formula, space group, case, theory, remark, result
TaMo2S3Se3, No. 8, -, v2-sregTM, -, "near-Fermi-level density of states (DOS, window half-width ≈ 0.2 eV) 0.340 states/eV per atom"
Mg4Pt2GaSn, No. 187, "+1% [1-100] uniaxial strain, lateral dimensions fixed", PBEsol, -, "near-Fermi-level density of states (DOS, window half-width ≈ 0.2 eV) 0.190 states/eV per atom; strain energy 0.986 meV per atom; uniaxial stress (+ tensile, − compressive) 1.689 GPa"
LaPt3Ge, No. 99, -, PBEsol, -, "near-Fermi-level density of states (DOS, window half-width ≈ 0.2 eV) 0.564 states/eV per atom; Voigt–Reuss–Hill shear modulus 60.89 GPa; aggregate Young's modulus Y (VRH) 160.6 GPa; elastic tensor component C11 217.5 GPa; elastic tensor component C12 98.46 GPa; elastic tensor component C13 115.3 GPa"
LiUFe4Sb4, No. 65, -, optB88-vdW, -, "near-Fermi-level density of states (DOS, window half-width ≈ 0.2 eV) 0.866 states/eV per atom; near-EF spin polarization 36.61 %; largest single-site spin moment (m_max) 2.386 μB"
Nb6MnMg, Pm-3, -2.4% uniaxial strain along [111], LDA, "doubtful: the average over energy may be far from the value at the Fermi level itself, and can even change the other way", "near-Fermi-level density of states (DOS, window half-width ≈ 0.2 eV) 0.770 states/eV per atom"
HfRh4Zn2Si, No. 123, -, WC, -, "near-Fermi-level density of states (DOS, window half-width ≈ 0.2 eV) 0.220 states/eV per atom"
ZrW2TiC4, C2/m, +0.8% biaxial strain in the (001) plane, PBEsol, -, "near-Fermi-level density of states (DOS, window half-width ≈ 0.2 eV) 0.328 states/eV per atom; strain energy 2.677 meV per atom; ⟨σ∥⟩ (tension positive) 4.932 GPa"
Y3RhAgPdGa3, No. 174, -1.5% strain applied along the [11-20] axis, r2SCAN, -, "near-Fermi-level density of states (DOS, window half-width ≈ 0.2 eV) 0.773 states/eV per atom; strain energy 0.805 meV per atom; uniaxial stress (+ tensile, − compressive) -1.074 GPa"
Mo3TaC2N2, R-3m, on the lattice of Zr3TaC2N2, BEEF-vdW, -, "near-Fermi-level density of states (DOS, window half-width ≈ 0.2 eV) 0.820 states/eV per atom"
URhGa5, No. 123, -, PBEsol, "doubtful: the average over energy may be far from the value at the Fermi level itself, and can even change the other way", "near-Fermi-level density of states (DOS, window half-width ≈ 0.2 eV) 0.611 states/eV per atom"
V4ZnAlC2, No. 187, +1% strain applied along the [1-100] axis, HSE06, -, "near-Fermi-level density of states (DOS, window half-width ≈ 0.2 eV) 0.399 states/eV per atom; strain energy 0.893 meV per atom; uniaxial stress (+ tensile, − compressive) 2.863 GPa"
Ni3AuSn2Sb, No. 8, -, r2SCAN, -, "near-Fermi-level density of states (DOS, window half-width ≈ 0.2 eV) 0.455 states/eV per atom"
CuAg5Sn2, Pm, "-1.5% uniaxial strain along [001], other dimensions held", LDA, -, "near-Fermi-level density of states (DOS, window half-width ≈ 0.2 eV) 0.267 states/eV per atom"
CrIr3, No. 221, -, r²SCAN+SOC, -, "near-Fermi-level density of states (DOS, window half-width ≈ 0.2 eV) 0.691 states/eV per atom; largest single-site spin moment (m_max) 2.497 μB; max. abs. orbital moment on a single atom 0.093 μB"
Sr4CuAg3Zn2, No. 8, -1% isotropic strain within the (001) plane, r2SCAN, doubtful, "near-Fermi-level density of states (DOS, window half-width ≈ 0.2 eV) 0.458 states/eV per atom"
SrYZn2Ga2, No. 164, -, LDA, -, "near-Fermi-level density of states (DOS, window half-width ≈ 0.2 eV) 0.416 states/eV per atom"